An O atom (bonded to 1 In, 1 Ga and 1 Zn at 1.82 to 2.02 Å) in amorphous InGaZnO4 of low density (5.24 g/cm³) (defect-free, quenched sample 5) was studied in r2SCAN with semicore states (remark: such values missed their lab check; a learned potential made the glass), where its ¹⁷O quadrupole coupling constant (C_Q) equals 5.31 MHz.